Calculated properties

Compound; Space group; Case; Theory; Mean outward displacement of first-shell atoms from the defect site [Å]; Largest displacement magnitude among host-lattice atoms [Å]
tetragonal ScCeSb; I4/mmm, no. 139; neutral Sc vacancy, 30-atom supercell; DFT-PBEsol; -0.168; 0.508
monoclinic Al6N3P2As; Pm, no. 6; neutral N-on-P antisite defect (site 1 of 2), 24-atom supercell; DFT (r2SCAN); -0.200; 0.347
tetragonal Zn5AgPt4; P4/mmm, no. 123; neutral Zn vacancy (site 2 of 3), 40-atom supercell; DFT (r2SCAN); -0.035; 0.093
cubic MoV; Fd-3m, no. 227; neutral vanadium vacancy, 32-atom supercell; DFT (r2SCAN); -0.032; 0.038
trigonal Zr2HfSe3Te3; P3m1, no. 156; neutral Zr vacancy (next to 3 Se and 3 Te), 36-atom supercell; r²SCAN+D3(BJ); 0.115; 0.445
RhAuCu4; F-43m; neutral Au-on-Cu antisite, 24-atom cell; DFT (r2SCAN); 0.073; 0.087
tetragonal Cr5B2Ge; I4/mcm, no. 140; neutral Cr vacancy (3-fold site), 32-atom supercell; DFT (r2SCAN); -0.059; 0.232
SrBeAsH; P4/nmm; neutral Be vacancy, 32-atom cell; DFT (r2SCAN); -0.027; 0.080